Formula	Symmetry	System	Method	Remark	Result
a-Si$_3$N$_4$ with 4.3 NH$_2$/nm² and 4.3 NH/nm²	-	Hf atom (in Cl3Hf; bonded to 3 Cl, and to 3 N of the surface) of the adsorbed product of the step N-H* + HfCl4 → N-HfCl3* + HCl, at a coverage of 0.86/nm²	PBEsol ΔSCF on r²SCAN+rVV10 geometries	not checked against measurements; one small patch, and a learned potential made the glass; the surface is metastable, as it has a lower form; the product may have lower forms; less sure, as electrons probably drifted into a level that the hole pulls down; less sure for a transition metal in a compound	ΔBE(Hf 4f7/2) vs. gas-phase HfCl$_4$ (reference Hf bonded to 4 Cl) -3.47 eV
bare monoclinic HfO2(-111)	-	one impact of a neutral 75 eV Ar atom, incident along the normal, aimed at a point 0.1 Å from the highest Hf atom, on a line that passes 1.69 Å from O at the top and 0.10 Å from Hf 0.9 Å below the top, slab at 0 K, at the moment of the greatest force on the projectile	r²SCAN molecular dynamics	the pseudopotentials make the closest collision's repulsion too high; one trajectory, not a mean	projectile force F$_{proj}$ 224.3 eV/Å; distance r from the incident particle to the nearest Hf atom 1.26 angstrom; projectile depth below the topmost host atom (negative if above) -0.30 angstrom; projectile kinetic energy E$_k$ 2.62 eV
gaseous InMe2(dmp)	-	name: (3-dimethylaminopropyl)dimethylindium (DADI)	ωB97X-D3(BJ)	-	distance from the In centre to the nearest ligand C atom 2.166 angstrom; maximum centre-to-ligand In–C distance 2.181 angstrom; distance between In and N 2.386 angstrom; smallest ∠(C–In–C) 118 deg; maximum bond angle θ(C-In-C) 121 deg; C-In-N bond angle (min.) 82 deg
gaseous ZrClI	-	name: chloroiodozirconium	ωB97M-V//ωB97X-D3(BJ)	not a one-electron transition, so may not be a spectrum's first strong band	Zr 4d AO contribution to the ionized MO (vertical ionization) 81 %; Zr 5s AO contribution to the ionized MO (vertical ionization) 11 %; proportion of the orbital losing an electron on vertical ionization that is not described by the free atoms' occupied shells 6 %; root-mean-square (RMS) radius of the orbital from which the electron is removed in vertical ionization 1.4 angstrom
PtAl	P213	free-standing 1.46 nm thick (100) film, 12 atomic layers, both faces Al/Pt-terminated and cut 0.92 Å above the next Al/Pt layer	RPBE on rescaled r²SCAN geometries	not checked against measurements	formation energy per atom relative to the parent bulk crystal at 0 K 0.157 eV per atom; effective surface energy γ$_{eff}$ at 0 K (excess energy per nominal area) 1.23 J/m2
Σ29 (520)[001] symmetric tilt grain boundary in bcc Ta	-	-	PBEsol	not checked against measurements; the work of separation may be too high; may not be converged	work of separation per unit area 4.01 J/m2
amorphous phase of InGaZnO$_4$ (270 K/ps quench)	-	O atom (bonded to 2 In and 1 Ga; 3.41 Å from the defect) at interstitial H (charge -1; as a hydroxyl; nearest metals Ga at 2.4 Å, In at 2.5 Å, Zn at 2.5 Å, In at 2.8 Å and In at 2.8 Å)	r2SCAN	such values missed their lab check; a learned potential made the glass; metals trap two of the electrons, and in HSE06 such forms are almost never as stable as charge +1; includes a lasting rearrangement of the glass	C_Q(¹⁷O) 4.53 MHz; quadrupole asymmetry parameter η 0.81
Al single atom + V_Se(top) in free-standing GaSe monolayer	-	-	HSE06+rVV10 on r²SCAN+rVV10 geometries	the same calculation in r2SCAN+rVV10 missed its lab check; may not be converged	relative energy of the permeation transition state (reference: isolated atom) -0.36 eV; E$_{TS}$ for penetration vs. adatom on the pristine sheet 0.49 eV
cubic aluminum	Fm$\bar{3}$m	free-standing 1.38 nm thick (111) film, 6 monolayers	PBEsol on rescaled r²SCAN geometries	-	DOS at E$_F$ 0.446 states/(eV atom)
regular C-C bond near the SiO$_2$/4H-SiC interface (polar faces, model 4)	-	4H-SiC(0001) Si-face/SiO$_2$, interface no. 1, 1.1 Å on the semiconductor side	TASK	one site in one model; shallow levels aren't counted	charge state stable throughout the bandgap of 4H-SiC 0.00 e
interstitial proton attached to O at the 180° domain wall lying in the (100) plane of the polar o-phase (Pca2₁) of Hf$_{0.5}$Zr$_{0.5}$O$_2$	-	for a defect in the +1 charge state on the 3-fold oxygen site at (0.25, 0.75, 0.25) of the nonpolar parent cell, one per 51 Å² of wall, cation layers alternating along c, tetragonal distortion unreversed, polar layers in registry, wall advancing without O leaving its cation tetrahedron	r²SCAN on r²SCAN+rVV10 geometries	not checked against measurements; depends on the cell's width	DW migration barrier, defect-free, same wall area 0.292 eV
P-4m2 phase of Si$_3$Ge with boron substituted for 6.25% of its germanium atoms (7.5×10²⁰ dopants per cm³)	-	non-SOC calculation, ordered alloy host at its undoped r2SCAN lattice constants, periodic neutral impurity array	LAK on r²SCAN geometries	not checked against measurements	energy shift of the top of the valence band on doping, with the cores of the host atoms lined up 0.067 eV; fraction of spectral weight preserved at the valence band edge 99 %; B contribution to the valence band maximum 2.0 %; CBM energy of the doped crystal relative to the pristine CBM, after alignment at the host cores 0.077 eV; unfolded spectral weight of the conduction band minimum 95 %; projection of the CBM state onto B 0.6 %
Cl* on clean rutile SnO$_2$(110)	-	surface coverage 0.78 /nm²	r²SCAN+rVV10	-	net QTAIM charge of the adsorbate -0.35 e; vacuum energy level shift on adsorption 0.02 eV; absolute Hirshfeld spin moment of the adsorbate 0.37 μB
amorphous In-Ga-Zn oxide (In:Ga:Zn = 1:2:1)	-	Zn atom (neighbours O at 1.98, 1.99, 2.00, 2.23 and 2.34 Å; nearest metal Zn at 2.94 Å; 4.29 Å from the defect) at interstitial H (charge 0; as H on metal; nearest metals Zn at 1.7 Å, Ga at 2.3 Å, Ga at 2.6 Å, Ga at 2.9 Å and Ga at 3.0 Å)	HSE06 on r²SCAN geometries	a learned potential made the glass; this form is never the stable one in HSE06	s-orbital spin population in the atom's PAW sphere 0.002 electrons; p-projected spin density integrated over the atomic PAW sphere 0.002 electrons; spin-up minus spin-down d occupation in the atom's PAW sphere 0.002 electrons
cubic tungsten	Im$\bar{3}$m	stretched along [100] with all other stress components relaxed to a constant 4 GPa hydrostatic pressure, stress and strain in excess of their hydrostatic values	RPBE	not checked against measurements	ideal tensile strength (first maximum of the true stress) 28.5 GPa; engineering strain at the peak of the tensile stress–strain curve 15 %
Σ7 (21-30)[0001] symmetric tilt grain boundary in hcp Ti	-	-	LDA + Landauer transport	the same calculation in r2SCAN missed its lab check; a lower structure may exist; may depend on the cell's size; its magnetic state is unsure	specific resistance 2.23 fΩ m²; average reflection probability R 58.7 %; G/A (Landauer) 0.2635 ×10¹⁵ S/m²
the reaction H2* + F* → HF* + H* on Al/Rh-terminated RhAl(110)	-	-	RPBE//rev-vdW-DF2	not checked against measurements	reaction energy with each species adsorbed separately 0.46 eV
layered hexagonal (held flat) AlN with B on 4.17% of the cation sites	-	clamped to the wurtzite phase's (0001) plane at +2% biaxial strain, one quasi-random Al46B2N48 cell	PBEsol	not checked against measurements	ΔE relative to the wurtzite film 264.8 meV per formula unit
(100) surface of β-ZrF$_4$ with one ZrF$_4$ unit added	-	ligand transfer F* + Al(CH3)3 → CH3* + AlF(CH3)2, which hands CH3 to the added Zr atom (originally bonded to 6 F), lateral cell area of 1.54 nm²	HSE06-D3(BJ)//r²SCAN+rVV10	r2SCAN+rVV10 missed its lab check on barriers; a lower path may exist; the product has a lower form	overall barrier height with desorption, max(E$_j$ − E$_i$) for state j after state i 2.42 eV
cubic nickel monoaluminide	Pm$\bar{3}$m	under (110)[001] shear, all other stress components relaxed	r2SCAN	past the first instability in r2SCAN	shear stress (true) at 21% applied shear strain 18.3 GPa; shear stress (true) at 24.5% applied shear strain 18.7 GPa; shear stress (true) at 28% applied shear strain 18.4 GPa; shear stress (true) at 31.5% applied shear strain 17.6 GPa
the gas-phase dissociative ionization e⁻ + AlFI → AlI + F⁺ + 2 e⁻	-	-	B2GP-PLYP-D3(BJ)//ωB97X-D3(BJ)	not checked against measurements	thermochemical onset at 0 K 22.07 eV
gas-phase dissociative electron attachment e⁻ + CF3COMe → CH3C(O)CF2 + F⁻	-	parent molecule: 1,1,1-trifluoroacetone	PBE0-D3(BJ)//ωB97X-D3(BJ)	not checked against measurements	thermochemical onset at 0 K 1.50 eV
elementary step NH$_2$* → NH* + H* at the Al/Co-terminated (110) surface of CoAl	-	-	harmonic transition-state theory on r²SCAN+rVV10//rev-vdW-DF2	the same calculation in rev-vdW-DF2 missed its lab check on barriers; the slab's lower magnetic state isn't used	log10(k$_f$/s⁻¹) at 200 °C 9.2; log10(k$_f$/s⁻¹) at 300 °C 9.9; log10(k$_f$/s⁻¹) at 400 °C 10.4; log10 of the backward rate constant in site⁻¹ s⁻¹ at 300 °C and unit coverages 2.9
cleavage of the Y–O bond by HCl in water for the YF$_2$(H$_2$O)-OY(OH)$_2$(H$_2$O) cluster model of Y$_2$O$_3$	-	extra explicit H2O: 3, etchant: 1 mol/L, preassociated, pathway: metal binds incoming ligand first	PBE0-D3(BJ)/SMD//B3LYP-D4	this method missed its lab check; the change with temperature is unreliable; rough, as its top isn't a saddle; the metal has fewer neighbors than in many solids, so may react far more easily than its film; the metal may hold too few waters; ωB97M-V's barriers on metals are below measured ones; forms with a further bridge, which can be much lower, were left out	lg(k/s⁻¹) per bond from Eyring theory at 80 °C and c(preassociated etchant) = 1 mol/L 7.6